First-principles data

At the r2SCAN+rVV10 level, Ga2Te3 in Cc shows a lattice thermal conductivity along the a axis at 300 K from the Boltzmann transport equation with r2SCAN of 3.53 W/m·K, a κL along b at 300 K (r2SCAN, phonon BTE) of 2.60 W/m·K, a lattice contribution to the c-axis thermal conductivity at 300 K from Boltzmann transport theory at the r2SCAN level of 3.71 W/m·K, a Λ at κ_cum/κL = 0.5 (r2SCAN phonon BTE, 300 K) of 67.1 nm, a κL (avg., isotopically pure, 300 K, r2SCAN-BTE) of 3.30 W/m·K and a 4-phonon to total scattering rate ratio for heat-carrying modes (phonon BTE, r2SCAN, 300 K) of 11.3 %. Experiment gives Ga2Te3 (F-43m) a thermal conductivity of 0.013 W/(cm K), or 1.3 W/(m K). Experiment gives Ga2Te3 (α, F-43m) a thermal conductivity of 0.47 W/(m K) (300 K).
At the r2SCAN level, Y2SiO4(CO3) in P-1 shows a lattice thermal conductivity along the a axis at 300 K from the Boltzmann transport equation with r2SCAN of 5.27 W/m·K, a κL along b at 300 K (r2SCAN, phonon BTE) of 4.61 W/m·K, a lattice contribution to the c-axis thermal conductivity at 300 K from Boltzmann transport theory at the r2SCAN level of 4.15 W/m·K, a Λ at κ_cum/κL = 0.5 (r2SCAN phonon BTE, 300 K) of 26.5 nm, a κL (avg., isotopically pure, 300 K, r2SCAN-BTE) of 4.76 W/m·K and a 4-phonon to total scattering rate ratio for heat-carrying modes (phonon BTE, r2SCAN, 300 K) of 6.1 %.
At the r2SCAN+rVV10 level, Ba8AgP5 in P21/m shows a lattice thermal conductivity along the a axis at 300 K from the Boltzmann transport equation with r2SCAN of 0.53 W/m·K, a κL along b at 300 K (r2SCAN, phonon BTE) of 0.95 W/m·K, a lattice contribution to the c-axis thermal conductivity at 300 K from Boltzmann transport theory at the r2SCAN level of 0.61 W/m·K, a Λ at κ_cum/κL = 0.5 (r2SCAN phonon BTE, 300 K) of 11.6 nm, a κL (avg., isotopically pure, 300 K, r2SCAN-BTE) of 0.70 W/m·K and a 4-phonon to total scattering rate ratio for heat-carrying modes (phonon BTE, r2SCAN, 300 K) of 10.0 %.
At the r2SCAN level, beta-BeO shows a lattice thermal conductivity along the a axis at 300 K from the Boltzmann transport equation with r2SCAN of 159.85 W/m·K, a κL along b at 300 K (r2SCAN, phonon BTE) of 159.85 W/m·K, a lattice contribution to the c-axis thermal conductivity at 300 K from Boltzmann transport theory at the r2SCAN level of 300.39 W/m·K, a Λ at κ_cum/κL = 0.5 (r2SCAN phonon BTE, 300 K) of 106.2 nm, a κL (avg., isotopically pure, 300 K, r2SCAN-BTE) of 208.38 W/m·K and a 4-phonon to total scattering rate ratio for heat-carrying modes (phonon BTE, r2SCAN, 300 K) of 4.2 %. When BeO (P63mc) is measured, the thermal conductivity is 270 W/(m K) (ceramic, 323 K, 99.5% BeO). When BeO (bromellite, P63mc) is measured, the thermal conductivity is 370 W/(m K) (in the basal plane).